Computed values

Within LAK ΔSCF on r²SCAN geometries, an In atom (neighbours O at 2.10, 2.20, 2.23, 2.24 and 2.41 Å; H at 1.80 Å; nearest metal Zn at 3.09 Å; 1.8 Å from the defect) at an O vacancy holding one H (charge -1; as H on metal; the missing O was bonded to 3 In and 1 Ga; nearest metals Ga at 1.5 Å, Zn at 1.9 Å, Ga at 2.2 Å, Zn at 3.2 Å and Ga at 3.3 Å) in amorphous InGaZnO4 (remark: not checked against measurements; a learned potential made the glass; metals trap two of the electrons, and in HSE06 such forms are almost never as stable as charge +1; without the cell's charged background, about 0.2 eV higher per unit of positive charge) is found to have an In 3d chemical shift in binding energy, referenced to the average of all In sites in the defect-free film of -0.28 eV.

Cl replacing O in cubic In<sub>2</sub>O<sub>3</sub> (charge +1, atom: In with 5 O at 2.07 to 2.20 Å and 1 Cl at 2.49 Å, 2.5 Å from the defect) was studied in PBEsol ΔSCF on r²SCAN geometries (remark: such values missed their lab check, which had only other elements), where its In 3d XPS chemical shift vs. the equivalent site in the defect-free crystal equals 0.67 eV and its In 3d binding energy minus its site-averaged value in the defect-free lattice equals 0.64 eV.